Simulation summary

Formula & Symmetry & System & Method & Remark & Result \\
\hline
amorphous mixed oxide of indium, gallium and zinc in the atomic proportions 3:1:1 & - & O atom (bonded to 2 In, 1 Ga and 1 Zn; to 1 In, 1 Ga and 1 Zn without the defect; 2.88 Å from the defect) at an O vacancy (charge +2; the missing O was bonded to 2 In and 2 Zn; nearest metals In at 2.0 Å, In at 2.2 Å, Zn at 2.6 Å, Zn at 2.9 Å and Zn at 3.1 Å) & HSE06 on r2SCAN geometries & such values missed their lab check; a learned potential made the glass; includes a lasting rearrangement of the glass & quadrupole coupling C_Q of ¹⁷O 4.63 MHz \\
SiH(CH$_3$)$_3$* → Si(CH$_3$)$_3$* + H* on Ir(111) already carrying 7.8 × 10¹⁴ Si adatoms/cm² & - & 1.03 nm² cell & harmonic transition-state theory on RPBE//rev-vdW-DF2 & may be too fast, as any rise to the separated fragments isn't counted & log10 of the reaction probability per collision from the gas (300 °C) -8.6 \\
2-atom Sn nanocluster on ML h-BN & - & lowest form found, unreacted with the surface & GGA-PBEsol & the same calculation in r2SCAN+rVV10 missed its lab check & binding energy per atom against isolated adatoms (positive if bound) 1.01 eV; energy to detach one atom as an isolated adatom 2.03 eV \\
diamond-cubic Ge & - & substitutional palladium, net spin 0 μB at charge 0 and 1 μB at charge -1 & HISS & the spin is unsure; such values missed their lab check & vertical emission energy if radiative (electron capture at charge 0) 0.37 eV; vertical photoionization energy (electron release from charge -1) 0.68 eV; vertical emission energy if radiative (hole capture at charge -1) 0.38 eV; vertical photoionization energy (hole release from charge 0) 0.69 eV \\
antipolar orthorhombic (Pbca) ZrO2 with Sc on 3.12% of the cation sites and Cl on 1.56% of the anion sites & - & stress-free, one quasi-random Zr31ScO63Cl cell & r2SCAN+rVV10 & not checked against measurements & energy relative to the polar Pca21 phase -14.8 meV per formula unit \\
1H-MoS$_2$ monolayer (free-standing) with two nearest-possible S vacancies on opposite faces, plus one Br atom & - & where it lands & rev-vdW-DF2 on r2SCAN+rVV10 geometries & - & net spin moment 1 μB \\
amorphous In-Ga oxide (In:Ga = 3:1) & - & In atom (bonded to 6 O at 2.08 to 2.48 Å), defect-free, quenched sample 7 & r2SCAN with semicore states & such values missed their lab check, which had only other elements; a learned potential made the glass & quadrupole coupling C_Q of ¹¹⁵In 291 MHz \\
wurtzite AlN with B on 16.7% of the cation sites and Lu on 16.7% of the cation sites & - & stress-free, one quasi-random Al32B8Lu8N48 cell & HSE06 on r2SCAN+rVV10 geometries & this method missed its lab check & calculated band gap (counting any defect levels) 3.98 eV \\
cubic Cu & Fm$\bar{3}$m & cleavage along a (111) plane doped with Ag at Cu sites, 9.04 Ag per nm² or 1 per 2 primitive cells of the plane, neutral cell, cut between atomic planes 2.06 Å apart & PBEsol on rescaled r2SCAN geometries & not checked against measurements & change in the rigid work of separation per Ag atom (from the pure crystal's) -0.38 eV; peak traction (in rigid separation, estimated at r2SCAN's peak opening) 20.0 GPa; relative change in the peak traction (from the pure crystal's, estimated at r2SCAN's peak opening) -15.4 % \\
amorphous InGaZnO$_4$ & - & O atom (bonded to 1 In and 2 Ga; 3.30 Å from the defect) at interstitial H (charge -1; as a hydroxyl; nearest metals Ga at 2.6 Å, Ga at 2.7 Å, In at 2.9 Å, Ga at 3.0 Å and Ga at 3.4 Å) & LAK on r2SCAN geometries & such values missed their lab check; a learned potential made the glass; metals trap two of the electrons, and in HSE06 such forms are almost never as stable as charge +1; includes a lasting rearrangement of the glass & quadrupole coupling C_Q of ¹⁷O 4.84 MHz \\
elementary step *CH$_3$CH(CH$_2$)NC(CH$_3$)NCH(CH$_3$)CH$_3$ → *CH$_3$CH(CH$_2$)NC(CH$_2$)NCH(CH$_3$)CH$_3$ + *H on the Ni/Si-terminated (010) facet of NiSi in the cell setting with b < a < c & - & - & RPBE//rev-vdW-DF2 & may include a sideways shift of the top layer, which this method favours & activation barrier from the adsorbed reactant 0.90 eV \\
c-Si & - & complex formed by substitutional aluminum and substitutional platinum, net spin 0 μB at charge +1 and 1 μB at charge 0 & r²SCAN & - & mass-weighted displacement ΔQ between the charge states (+1/0) 2.22 amu^½ Å; largest displacement of an atom between the charge states (+1/0) 0.12 Å \\